Crystal & Case & Method & Remark & Result \\
\hline
sinoite (disilicon dinitride oxide) & copper substituting for silicon, charge -1, spin 1, about C1 symmetry, nucleus: Si with 1 O at 1.59 Å and 3 N at 1.74 Å, 3.06 Å from the atom with the most spin & HSE06 & the isotropic part lacks core polarization & ²⁹Si HFC Axx (principal value of smallest magnitude) -4.52 MHz; middle principal silicon-29 HFC value by magnitude -4.58 MHz; largest-magnitude principal value of the ²⁹Si hyperfine tensor -8.14 MHz \\
gaseous SnMe(OMe)2 & name: dimethoxo(methyl)tin & binary-encounter-Bethe (BEB) theory on Hartree-Fock orbitals with an ωB97M-V threshold & not checked against measurements & 8 eV total electron ionisation (EI) cross-section 0.00262 Å²; 10 eV total electron ionisation (EI) cross-section 0.262 Å²; 12 eV total electron ionisation (EI) cross-section 0.619 Å²; 15 eV total electron ionisation (EI) cross-section 1.88 Å²; 20 eV total electron ionisation (EI) cross-section 4.97 Å²; 30 eV total electron ionisation (EI) cross-section 9.82 Å² \\
the gas-phase reaction Cd(NEtMe)2 → CdH(NEtMe) + MeN=CHMe & - & transition-state theory on CCSD(T)//PBE0-D3(BJ) & not checked against measurements & log10(k∞/s⁻¹) at 200 °C -6.1; log10(k∞/s⁻¹) at 300 °C -2.7; log10(k∞/s⁻¹) at 400 °C -0.3 \\
gaseous TeMe(SH) & name: methyl(sulfanyl)tellurium & PBE0-D3(BJ)//ωB97X-D3(BJ) & not checked against measurements & vertical IP 8.27 eV; adiabatic ionization potential 7.86 eV; adiabatic electron affinity EA_ad 0.85 eV; vertical detachment energy of the anion 1.76 eV \\
α-cristobalite SiO2(101) with 4.9 single silanols per nm² & N atom (in C6H18HfMgN3O; bonded to 2 C and Hf; one of 2 alike) of the adsorbed product of the step Mg-O-H* + Hf(NMe2)4 → Mg-O-Hf(NMe2)3* + HNMe2 (earlier: MgCp2 binds at O-H and loses Cp as CpH, then H2O replaces the grafted group's Cp with OH, releasing CpH), coverage 0.61 per nm² & r²SCAN+rVV10 & the product may have lower forms & bond distance R(N–C) 1.45 Å; bond distance R(N–Hf) 2.04 Å; height along the surface normal, measured from the adsorbate-free slab's topmost heavy atom 4.7 Å \\
one Ni-for-Si substitution 4.5 Å deep in CoSi₂(111) with Si termination & - & RPBE on rescaled rev-vdW-DF2 geometries & the same calculation in rev-vdW-DF2 missed its lab check on pure metals; the thin clean slab is slightly more stable with its upper planes slid & substitutional defect formation energy E_f (μ_Ni from ferromagnetic bulk Ni, μ_Si from bulk Si) 0.62 eV; segregation energy E_seg with respect to the same type of site at a depth of 6.1 Å (negative if this site is favoured) -0.01 eV \\
Al(N(CH3)2)2(EtCp) adsorbed on Al/Ni-terminated NiAl(110) & - & optB88-vdW//rev-vdW-DF2 & the same calculation in rev-vdW-DF2 missed its lab check on binding energies & harmonic free energy of adsorption at 10 Pa and 200 °C -1.01 eV; harmonic free energy of adsorption at 10 Pa and 300 °C -0.66 eV; harmonic free energy of adsorption at 10 Pa and 400 °C -0.31 eV \\
W-site Ag in amorphous Ta₄₀W₃₅Si₂₅ & mean value over the sites sampled & r2SCAN & a learned potential made the glass & net atomic charge of Ag from Bader analysis -0.68 e; Bader region volume of the Ag atom 17.1 Å3; local magnetic moment of Ag 0.0 μ_B; dNN of Ag 2.47 Å \\